MACE-MPA-0 (machine-learned potential) run on Mn3W5 (I4/mmm) finished: energy of formation = 0.12 eV per atom
LAK run on Ra2SH2 (I4/mmm) finished: energy of formation = -1.17 eV per atom
SOGGA11 run on Y9In3O2 (P-3m1) (remark: doubtful: it includes the strain energy of another functional's geometry) finished: energy of formation = -1.00 eV per atom
HSE06 run on In3Sc4Se (Cmmm) (remark: doubtful: it includes the strain energy of another functional's geometry) finished: energy of formation = -0.63 eV per atom
HSE06 run on SnIn2Pt4Ca (R-3m) finished: energy of formation = -0.66 eV per atom
PET-OMat-S (machine-learned potential) run on LiPt4Ni2Pd2 (Imm2) finished: energy of formation = -0.14 eV per atom
r2SCAN run on Cd3ZnS4 (Pm) finished: energy of formation = -0.83 eV per atom
MACE-MPA-0 (machine-learned potential) run on YNa2AsO4 (P2/m) finished: energy of formation = -2.10 eV per atom